Computed values

| formula | system | functional | remark | result |
|---|---|---|---|---|
| corundum (aluminium oxide) | Mo_Al defect, charge -1, spin 1, about C3 symmetry, nucleus: O with 3 Al at 1.80 to 1.93 Å and 1 Mo at 2.10 Å, 2.1 Å from the atom with the most spin, mean of 3 alike | HSE | - | ¹⁷O isotropic hyperfine coupling constant 0.09 MHz; anisotropic part b of the ¹⁷O hyperfine interaction (A∥ = a_iso + 2b) 1.69 MHz; nuclear quadrupole coupling constant of ¹⁷O 2.46 MHz; asymmetry parameter η 0.47; net spin within the atom's Voronoi cell 0.065 electrons; net p-electron spin within the atom's projector augmented-wave sphere 0.015 electrons |
| α-cristobalite SiO2(101) with 4.9 single silanols per nm² | reaction O-H* + O-AlMe2* → (O)2AlMe* + CH4 (later ligand exchange; following O-H* + AlMe3 → O-AlMe2* + CH4; the grafted Al is bonded to one O and one OH of the surface), 1.63 nm² cell | HSE06-D3(BJ)//r²SCAN+rVV10 | not checked against measurements | E(separated products) − E(initial state) -0.64 eV; reaction energy to separated products at the most favourable site found -0.76 eV; surface reaction energy before desorption of the gaseous product -0.86 eV; E_des of the gas-phase product 0.21 eV |
| single Mg atom adsorbed at an A-type, square-microfaceted step of Rh(111) | - | RPBE | - | energy at the lower step edge relative to the terrace -0.803 eV |
| Mo(110), with half a layer of O in threefold hollows (2×1) | band of the in-plane vibration of H bonded to three Mo (the lower in wavenumber of 2 such; one mode per cell) at the reacting site after the step N2H4 → NHNH2* + H* (N2H4 dissociates at a bond to H), 1.1 nm² cell | GGA-PBEsol | not checked against measurements; the product may have lower forms | infrared intensity per cell for polarization perpendicular to the surface 0.9 km/mol |
| gas-phase silyl group transfer between Pt(CH3)2(CO)2 and Si2H6 producing Pt(SiH3)(CH3)(CO)2 and SiH3CH3 | - | PBE0-D3(BJ)//ωB97X-D3(BJ) | not checked against measurements; a far lower saddle may exist | relative enthalpy ΔH of the singlet TS in step 2 of 2 at 298 K (separated reactants as zero) 87.6 kJ mol⁻¹ |
| isolated Cu adatom on W(110) with 25% Zn in the top layer | - | r²SCAN+rVV10 | the added element's arrangement is assumed | shortest distance to an Zn atom at the most stable adsorption site 2.35 Å |
| B on Ni's site in amorphous Ni55W45 | mean over sites | PBEsol on r²SCAN geometries | not checked against measurements; a learned potential made the glass; only 2 sites gave a value; sites were chosen for an easy hop of the host's atom | jump barrier into an adjacent nickel vacancy 0.73 eV |
| interstitial H atom near the interface of a HfO2 layer on Ge(001) | 0.5 Å into the Ge from interface 2, the lower (001) face of Ge against HfO2, bonded to 1 O at charge +1, bonded to 1 O at charge -1 | r²SCAN | one site in one model; the H stays a proton, with its electrons on the stack's own atoms; its depth differs with its charge; the same calculation in HSE06 missed its lab check | disproportionation energy U_eff for 2 D^q → D^(q+1) + D^(q−1), q = 0 -4.50 eV |